DFT results

Ba₃Sr₄O₇ (Immm, No. 71), P_O center (site 4 of 4), 1 in 14 by HSE06 -> theoretical max. energy gap near E_F 1.488 eV, theoretical energy gap between occupied and unoccupied states 1.488 eV, total spin moment m_s of the cell 1 Bohr magnetons, maximum site-projected spin moment 0.636 Bohr magnetons
Hf2ZrN2 (R3m), C substituting for N (next to 3 Hf and 3 Zr), 1 in 14 by PBEsol -> D(E) averaged from about 0.4 eV below to about 0.4 eV above E_F 0.478 states/eV per atom
half-Heusler MgCuSb (F4̄3m, No. 216), neutral Vac_Mg center, 24-atom cell by r2SCAN -> D(E) averaged from about 0.4 eV below to about 0.4 eV above E_F 0.206 states/eV per atom
SiSn (I4̄, No. 82), Co_Si center (next to 4 Si), 1 in 15 by r2SCAN+rVV10 -> total spin moment m_s of the cell 1 Bohr magnetons, maximum site-projected spin moment 0.958 Bohr magnetons
MoGa₃ (P4₂/mnm, No. 136), neutral Ga_Mo center, 32-atom cell by HSE06 -> theoretical max. energy gap near E_F 0.288 eV, theoretical energy gap between occupied and unoccupied states 0.000 eV
Rh₄Ni₃Ge (I4/mmm, No. 139), (100) surface plane, 7.6 Å film by r2SCAN -> D(E) averaged from about 0.2 eV below to about 0.2 eV above E_F 0.963 states/eV per atom, spin polarization around the Fermi energy -51.06 %, maximum site-projected spin moment 1.111 Bohr magnetons
Mg₂Si (P6̄2m, No. 189), (101̄0) surface plane, 12.2 Å film by HSE06 -> theoretical band gap 0.00 eV; vs expt.: bulk Mg2Si (antifluorite, Fm-3m): band gap 0.77 eV (0 K, indirect)
GaAlN₂, film with its surfaces parallel to the (010) planes, about 8 Å thick, with B for the outermost Ga by PBEsol -> mean nearest-neighbor separation 1.740 Å, out-of-plane distance between the outermost atoms 6.725 Å, shortest interatomic distance between a substituted site and the remainder of the film 1.477 Å
MgHgZn₂S₄ (I4̄2m, No. 121), Se_S center, 1 in 16 by r2SCAN -> lattice parameter a 5.563 Å, lattice parameter c 11.37 Å, mean dopant-site bond length (CN = 4) 2.512 Å, relative change in volume per atom 0.916 %
FeRhPd (P4/nmm), (110) surface, 3.8 Å film by r2SCAN (remark: doubtful) -> magnetic moment per atom 1.61 Bohr magnetons per atom
CsAlTe₃ (P2₁/c, No. 14), neutral Arᵢ center, 40-atom cell by M08-SO -> theoretical max. energy gap near E_F 4.092 eV, theoretical energy gap between occupied and unoccupied states 4.092 eV
MoSiGe (Cmmm, No. 65) by LAK -> D(E) averaged from about 0.4 eV below to about 0.4 eV above E_F 0.113 states/eV per atom